Relaxed structures from a DFT study of a Ga vacancy near the interface of Si3N4 on the polar faces of Al0.25Ga0.75N

They can include metastable forms and reference structures, such as a clean host or a free molecule. Learned potentials proposed many of the starting structures, and made any amorphous part.

A periodic cell (Al40Ga109H42N292Si100, net moment 3 μB), relaxed in HSE06:
583
Lattice="11.0371 11.4701 0 -11.9201 11.4701 0 -0.3003 -0.2072 23.7841" pbc="T T T"
H -4.185 10.317 0.019
H 7.274 10.318 0.014
N 9.749 12.67 0.434
N 0.04 6.638 0.527
N -1.726 12.674 0.473
N -0.404 18.101 0.532
N -2.304 4.411 0.672
N -2.75 15.88 0.677
N 0.75 3.544 0.806
N 2.122 8.905 0.844
N -0.917 9.686 0.825
N -7.188 11.075 0.763
N 4.303 11.078 0.767
N -4.938 13.45 0.807
N 6.545 13.451 0.795
N -8.103 14.184 0.824
N 3.389 14.185 0.829
N 0.308 14.994 0.834
N -5.836 16.495 0.763
N 5.65 16.497 0.762
N 1.695 20.36 0.785
N -1.38 21.144 0.769
N -3.172 7.374 0.917
N -6.232 8.041 0.914
N 5.242 8.044 0.913
N -3.621 18.841 0.914
N 3.099 5.812 0.962
N -4.011 10.422 1.006
N 7.466 10.423 0.998
N 1.193 11.889 0.955
N 2.662 17.273 0.955
N -10.311 11.888 1.089
Ga -3.183 13.969 1.245
Ga 8.293 13.974 1.239
Al 0.366 1.715 1.301
Ga -1.338 7.863 1.331
Al -2.229 10.973 1.318
Al 9.248 10.97 1.297
Ga -1.787 19.325 1.33
Al 0.377 21.613 1.35
Ga 2.574 4.1 1.447
Ga -0.527 4.882 1.389
Ga -3.644 5.575 1.44
Ga 1.786 7.057 1.372
Al 0.837 10.194 1.423
Ga -5.389 11.742 1.426
Ga 6.093 11.747 1.421
Ga -8.562 12.366 1.445
Ga 2.92 12.365 1.433
Al -0.039 13.151 1.356
Ga -6.242 14.662 1.401
Ga 5.243 14.663 1.395
Ga -0.971 16.342 1.393
Ga -4.091 17.042 1.441
Ga 1.349 18.518 1.364
Al 4.763 6.271 1.454
Ga -4.489 8.632 1.545
Ga 6.985 8.632 1.541
Ga -7.581 9.326 1.484
Ga 3.9 9.332 1.495
Ga 2.136 15.564 1.455
Al 4.324 17.736 1.452
N 0.123 1.983 3.144
N -2.246 10.94 3.235
N 9.226 10.936 3.219
N 8.332 13.989 3.249
N 0.357 21.247 3.196
N -0.519 4.869 3.303
N -1.377 7.85 3.291
N 0.863 10.079 3.33
N -8.153 12.497 3.315
N -0.084 13.228 3.272
N -3.129 13.987 3.252
N -0.957 16.316 3.306
N -1.827 19.304 3.288
N 2.577 4.063 3.397
N -3.652 5.548 3.363
N 4.828 6.333 3.374
N 1.733 7.119 3.369
N 6.948 8.614 3.449
N -7.571 9.311 3.412
N 3.898 9.323 3.419
N -5.378 11.668 3.374
N 6.083 11.676 3.368
N 3.052 12.424 3.38
N -6.25 14.805 3.359
N 5.215 14.792 3.354
N 2.133 15.519 3.401
N -4.093 17.018 3.364
N 4.388 17.794 3.373
N 1.299 18.563 3.362
N -4.525 8.612 3.453
Ga -2.275 4.288 3.949
Al 3.043 5.841 3.921
Ga -0.929 9.652 3.933
Ga 1.245 11.919 3.917
Ga -1.822 12.715 3.943
Ga -4.922 13.484 3.932
Ga 6.545 13.484 3.931
Al 2.607 17.285 3.922
Ga -1.406 21.12 3.946
Ga 0.818 3.568 3.991
Ga -0.034 6.623 3.995
Ga -3.143 7.34 3.979
Al -6.251 8.067 4.016
Al 5.216 8.082 4.016
Al 2.141 8.858 3.998
Ga -4.01 10.43 3.975
Ga 7.446 10.432 3.969
Ga 4.343 11.143 4.036
Ga 9.616 12.69 3.965
Ga 3.46 14.222 3.989
Ga -8.011 14.279 4.028
Ga 0.36 14.991 3.965
Ga -2.717 15.757 3.951
Al -5.826 16.535 3.979
Al 5.65 16.523 3.975
Ga -0.475 18.078 3.99
Ga -3.594 18.809 3.98
Al 1.742 20.284 4.022
Ga -7.097 11.094 4.078
N 3.002 5.844 5.848
N 2.561 17.309 5.847
N -1.38 1.225 5.895
N 0.779 3.55 5.923
N -2.223 4.299 5.898
N -0.029 6.56 5.943
N -3.14 7.359 5.914
N -6.281 8.125 5.894
N 5.196 8.13 5.894
N -9.302 8.841 5.901
N 2.167 8.853 5.899
N -0.939 9.651 5.883
N -4.048 10.453 5.924
N 7.428 10.455 5.919
N 1.255 11.931 5.891
N -1.82 12.697 5.894
N -4.929 13.428 5.903
N 6.548 13.428 5.901
N -8.017 14.231 5.946
N 3.456 14.219 5.929
N 0.335 15.014 5.919
N -2.666 15.77 5.9
N -5.808 16.516 5.862
N 5.669 16.51 5.859
N -0.469 18.028 5.939
N -3.581 18.831 5.914
N -1.381 21.121 5.878
N -7.094 11.118 6.002
N 4.372 11.129 5.985
N -10.203 11.93 5.965
Ga 0.426 1.705 6.529
Ga -2.71 2.497 6.515
Ga 2.571 4.051 6.537
Al -0.494 4.8 6.528
Ga -3.601 5.556 6.499
Ga -6.702 6.317 6.517
Ga 4.776 6.32 6.518
Al 1.725 7.094 6.493
Ga -1.363 7.874 6.537
Ga -4.499 8.642 6.508
Ga 6.98 8.645 6.507
Al -7.58 9.36 6.539
Al 3.898 9.364 6.525
Ga 0.835 10.147 6.549
Ga -10.627 10.186 6.522
Ga -2.262 10.917 6.547
Ga 9.22 10.916 6.55
Al -5.365 11.682 6.542
Al 6.11 11.682 6.532
Ga -3.155 13.969 6.515
Ga -6.245 14.73 6.543
Ga 5.229 14.727 6.535
Ga 2.13 15.519 6.524
Al -0.935 16.272 6.523
Ga -4.042 17.03 6.501
Al 1.283 18.561 6.496
Ga -1.799 19.347 6.534
Ga -8.491 12.425 6.555
Ga 3.014 12.433 6.565
Ga -0.054 13.208 6.558
N -0.486 4.793 8.421
N -3.649 5.552 8.434
N 1.729 7.095 8.382
N 6.948 8.626 8.449
N -7.552 9.324 8.423
N 3.925 9.328 8.414
N -5.373 11.685 8.443
N 6.098 11.685 8.435
N -0.926 16.259 8.419
N -4.089 17.024 8.435
N 1.288 18.559 8.383
N 0.412 1.709 8.534
N -2.721 2.502 8.455
N 2.614 4.009 8.491
N -6.649 6.312 8.476
N 4.829 6.315 8.476
N -1.371 7.911 8.477
N -4.53 8.624 8.451
N -10.632 10.175 8.527
N 0.849 10.19 8.521
N -2.262 10.914 8.497
N 9.214 10.913 8.497
N -8.474 12.475 8.542
N 2.984 12.469 8.526
N -0.022 13.169 8.527
N -3.159 13.971 8.456
N -6.28 14.756 8.497
N 5.191 14.752 8.491
N 2.172 15.475 8.483
N -1.813 19.378 8.474
Ga -2.277 4.308 9.03
Ga -0.036 6.602 9.027
Ga -3.162 7.357 9.018
Al -6.253 8.086 9.033
Al 5.226 8.089 9.03
Ga -2.718 15.78 9.03
Ga -0.478 18.072 9.026
Ga -3.603 18.83 9.017
Ga -1.383 1.237 9.106
Ga 0.843 3.51 9.13
Al -5.369 5.031 9.052
Ga 3.024 5.814 9.094
Ga -9.327 8.856 9.11
Ga 2.157 8.856 9.11
Ga -4.047 10.406 9.089
Ga 7.432 10.408 9.086
Ga -7.164 11.135 9.068
Ga 4.314 11.132 9.065
Al -10.197 11.923 9.138
Ga -1.829 12.705 9.11
Ga -4.935 13.468 9.096
Ga 6.542 13.467 9.092
Al -8.016 14.225 9.108
Al 3.458 14.226 9.103
Ga 0.404 14.985 9.131
Al -5.809 16.504 9.054
Ga 2.582 17.282 9.092
Ga -0.916 9.693 9.193
Al 1.279 11.923 9.167
Ga -1.351 21.162 9.189
N -5.348 4.997 10.946
N -3.134 7.378 10.926
N -6.264 8.08 10.92
N 5.213 8.084 10.917
N -5.789 16.471 10.947
N -3.575 18.85 10.925
N -2.281 4.311 10.953
N 2.967 5.843 11.04
N -0.017 6.641 10.95
N 7.432 10.409 11.049
N -7.207 11.041 11.009
N 4.267 11.045 11.005
N -8.013 14.239 11.008
N 3.463 14.233 11.003
N -2.722 15.781 10.954
N 2.525 17.309 11.039
N -0.458 18.11 10.95
N -1.41 1.293 11.053
N 0.823 3.498 11.13
N -9.297 8.801 11.08
N 2.179 8.806 11.077
N -4.044 10.407 11.052
N -10.228 11.92 11.081
N 1.247 11.921 11.09
N -1.85 12.764 11.053
N -4.879 13.449 11.066
N 6.598 13.448 11.062
N 0.38 14.965 11.127
N -0.919 9.753 11.211
N -1.363 21.223 11.212
Ga -0.508 4.863 11.526
Ga -0.95 16.334 11.526
Al 0.359 1.705 11.636
Al -2.69 2.576 11.577
Ga -3.616 5.617 11.582
Ga -6.694 6.268 11.559
Ga 4.785 6.27 11.558
Ga -1.38 7.898 11.604
Ga -4.494 8.592 11.566
Ga 6.985 8.594 11.565
Al -7.551 9.261 11.601
Al 3.928 9.263 11.6
Ga -5.453 11.634 11.594
Ga 6.026 11.636 11.593
Al -0.086 13.178 11.646
Al -3.132 14.047 11.579
Ga -6.248 14.699 11.631
Ga 5.229 14.697 11.628
Ga -4.057 17.089 11.582
Ga -1.82 19.37 11.604
Al 1.67 7.071 11.676
Ga -8.442 12.434 11.696
Ga 3.036 12.434 11.704
Al 1.229 18.54 11.677
Ga 2.605 4.057 11.782
Ga -2.345 11.025 11.756
Ga 9.134 11.026 11.751
Ga 2.164 15.526 11.782
Ga -10.533 10.119 11.855
Ga 0.944 10.116 11.865
H 0.242 1.509 13.217
H -0.201 12.978 13.225
H -8.19 12.594 13.284
H 3.269 12.59 13.287
N -2.538 2.945 13.383
N -5.823 11.49 13.427
N 5.654 11.493 13.426
N -2.976 14.414 13.384
N -0.683 5.198 13.454
N -3.402 5.765 13.496
N -6.469 6.099 13.457
N 5.01 6.101 13.456
N 1.387 7.157 13.548
N -1.493 7.811 13.496
N -4.504 8.273 13.453
N 6.975 8.274 13.452
N -1.124 16.667 13.454
N -3.844 17.235 13.496
N 0.946 18.623 13.55
N -1.934 19.279 13.496
N -7.424 8.683 13.555
N 4.053 8.686 13.554
N 2.949 4.28 13.66
N -6.348 14.609 13.735
N 5.129 14.607 13.734
N 2.506 15.747 13.659
N -9.905 9.831 13.813
N 1.571 9.833 13.815
N -2.9 11.475 13.81
N 8.577 11.475 13.808
H -0.018 4.534 13.875
Si -2.327 4.564 13.928
H -7.217 9.616 13.944
H 4.26 9.618 13.944
H 6.099 14.862 13.947
Si -2.768 16.034 13.929
H -0.46 16.002 13.877
Si -3.088 7.407 14.007
Si -5.994 7.61 14.042
Si 5.484 7.612 14.04
H -5.379 14.863 13.952
Si -3.529 18.877 14.006
Si -0.22 6.839 14.113
Si -0.661 18.308 14.114
Si -7.371 16.121 14.216
Si 4.106 16.12 14.216
H 0.452 2.65 14.302
Si 2.378 8.347 14.313
H 0.008 14.12 14.306
Si 1.937 19.816 14.312
H -2.161 10.984 14.362
H 9.316 10.982 14.358
Si -6.316 12.821 14.449
Si -4.524 11.196 14.491
Si 6.955 11.195 14.489
Si 5.168 12.823 14.454
Si -3.08 13.197 14.568
Si 8.399 13.196 14.566
N 0.555 3.389 15.008
N 0.112 14.859 15.011
Si 2.173 3.907 15.124
Si -10.58 10.604 15.106
Si 0.897 10.607 15.11
Si 1.731 15.376 15.125
N -4.66 12.861 15.151
N 6.82 12.86 15.152
N -10.392 12.276 15.378
N 1.085 12.278 15.381
N -0.806 10.655 15.531
N -1.246 22.123 15.526
N -2.274 4.316 15.595
N -2.717 15.787 15.596
N -3.02 7.856 15.713
N -8.552 14.216 15.708
N 2.926 14.217 15.709
N -3.463 19.324 15.713
N -1.377 1.839 15.764
N -5.795 7.656 15.754
N 5.683 7.657 15.752
N -4.894 10.182 15.789
N 6.585 10.182 15.788
N -7.261 11.947 15.77
N 4.217 11.948 15.77
N -1.821 13.31 15.768
N -0.392 6.79 15.866
N -7.222 16.309 15.948
N 4.255 16.309 15.949
N -0.834 18.257 15.866
Si -0.861 3.46 16.022
N -8.675 8.048 16.005
N 2.803 8.05 16.005
Si -1.305 14.93 16.025
Si -0.095 0.81 16.129
Si -0.538 12.282 16.135
Si -8.896 12.655 16.141
Si 2.582 12.656 16.144
H -2.436 5.107 16.202
H -2.881 16.577 16.203
N 1.941 5.255 16.254
Si -4.449 8.592 16.289
Si 7.029 8.591 16.287
N 1.499 16.725 16.254
Si -1.678 7.584 16.746
Si -7.11 7.934 16.745
Si 4.368 7.935 16.744
N -10.198 10.024 16.746
N 1.28 10.025 16.748
Si -2.12 19.052 16.746
Si -6.214 10.87 16.775
Si 5.265 10.871 16.774
Si -7.39 14.819 16.841
Si 4.087 14.82 16.843
H -5.513 13.527 16.923
H 5.966 13.53 16.925
Si 0.486 5.753 17.003
Si 0.043 17.222 17.005
Si 3.435 5.399 17.054
Si -0.37 10.202 17.149
Si 2.992 16.87 17.055
Si -0.811 21.67 17.144
Si -8.974 9.163 17.441
Si 2.506 9.166 17.443
N -7.241 9.58 17.377
N 4.238 9.581 17.376
N -0.415 4.217 17.465
N -0.858 15.686 17.468
N -6.235 13.834 17.58
N 5.243 13.836 17.58
H -4.674 6.058 17.696
H -5.116 17.524 17.698
N -1.184 8.918 17.787
N -9.332 12.831 17.787
N 2.147 12.832 17.789
N -1.625 20.386 17.784
N -0.148 0.316 17.854
N -2.082 6.435 17.941
N 4.048 6.708 17.949
N -0.589 11.787 17.86
N -2.524 17.903 17.942
N -4.402 8.773 18.005
N 7.074 8.771 18.003
N -5.081 11.596 18.032
N 6.396 11.596 18.031
N 3.605 18.178 17.951
N 3.493 4.012 18.061
N 3.05 15.483 18.062
H -9.896 12.098 18.185
H 1.584 12.098 18.189
N 0.598 6.751 18.437
N 0.156 18.218 18.439
H -3.176 13.616 18.517
H 8.299 13.619 18.508
Si -3.553 5.999 18.648
Si -4.116 10.365 18.729
Si 7.36 10.364 18.726
Si -3.994 17.468 18.651
Si -9.249 14.206 18.793
Si 2.228 14.207 18.796
Si -1.423 3.896 18.899
Si -1.863 15.365 18.906
N -1.835 2.214 18.968
Si -6.019 12.756 19.008
Si 5.458 12.756 19.008
N -2.274 13.683 18.978
N -3.129 4.436 19.197
Si -0.916 6.519 19.224
N -9.374 8.847 19.18
N 2.105 8.851 19.181
N -3.569 15.905 19.201
Si -1.357 17.987 19.226
Si -1.123 0.688 19.262
N 8.97 10.675 19.345
Si -1.56 12.159 19.274
N -2.507 10.677 19.352
Si -1.375 9.303 19.485
Si -1.818 20.771 19.481
Si -4.982 8.13 19.566
Si 6.494 8.129 19.564
Si 4.267 6.285 19.668
Si 3.826 17.754 19.67
N 1.298 3.037 19.822
Si 1.598 7.273 19.781
N -6.944 11.412 19.81
N 4.534 11.412 19.809
N 0.855 14.506 19.825
Si 1.156 18.738 19.784
N -0.552 4.984 19.926
N -0.993 16.453 19.933
N -8.114 13.77 19.982
N 3.368 13.771 19.981
N -6.503 16.382 20.029
N 4.976 16.382 20.028
N 2.557 5.867 20.119
N -3.985 6.866 20.1
N -6.589 7.931 20.119
N 4.888 7.93 20.118
N 2.116 17.336 20.126
N -4.428 18.337 20.1
N -1.587 7.78 20.168
N -4.844 9.758 20.168
N 6.632 9.757 20.165
N -5.53 13.96 20.224
N 5.951 13.961 20.224
N -2.028 19.249 20.167
Si -4.38 4.062 20.291
Si -4.821 15.53 20.294
N -0.03 9.895 20.435
Si -9.766 10.065 20.414
Si 1.714 10.069 20.42
N -9.788 11.792 20.353
N 1.693 11.795 20.358
N -0.473 21.363 20.432
Si 1.122 4.668 20.454
Si 0.68 16.133 20.467
Si -6.699 9.745 20.647
Si 4.778 9.745 20.648
Si -8.156 12.206 20.649
Si -7.031 14.843 20.61
Si 4.448 14.843 20.612
Si 3.326 12.208 20.652
Si 1.119 1.602 20.893
Si 0.683 13.075 20.904
H -0.831 22.178 20.943
N -0.498 0.94 20.984
H -0.388 10.707 20.951
N -0.935 12.41 20.998
Si -2.791 7.379 21.317
H 0.147 8.23 21.344
Si -3.233 18.85 21.316
H -0.298 19.694 21.346
N 0.693 7.37 21.395
N 0.249 18.836 21.398
N -8.344 9.893 21.512
N 3.136 9.893 21.515
Si -4.221 10.094 21.766
Si 7.256 10.097 21.76
N -4.136 4.329 22.031
N -3.55 11.748 22.02
N 7.919 11.755 21.995
N -4.579 15.795 22.034
N 0.775 4.837 22.167
N -1.936 6.034 22.209
N -3.284 8.745 22.175
N 8.199 8.752 22.17
N 0.327 16.301 22.181
N -2.382 17.504 22.212
N -5.952 10.152 22.252
N 5.527 10.152 22.25
H -4.356 12.297 22.334
H 7.111 12.306 22.301
N -7.867 12.41 22.329
N 3.622 12.413 22.33
N -7.42 15.115 22.266
N 4.063 15.116 22.268
Si -1.682 1.262 22.35
N 1.649 2.282 22.396
N -1.379 3.042 22.364
H -6.021 6.142 22.394
H 5.457 6.139 22.394
Si -2.112 12.727 22.376
N 1.222 13.77 22.393
N -1.817 14.507 22.382
Si -0.169 6.245 22.486
Si -0.615 17.711 22.491
Si -2.526 4.411 22.682
Si -2.968 15.877 22.688
Si -7.432 10.829 22.798
Si 4.048 10.831 22.801
Si -6.164 16.22 22.792
Si 5.317 16.222 22.791
Si 0.359 3.361 22.872
Si -8.506 13.884 22.888
Si 2.976 13.885 22.893
Si -0.077 14.822 22.895
H -1.799 20.892 23.537
H 1.89 8.687 23.609
H -1.262 9.463 23.587
H 1.5 20.104 23.554
H -3.526 7.331 23.692
H -6.498 7.881 23.679
H 4.97 7.887 23.678
H -3.976 18.793 23.689
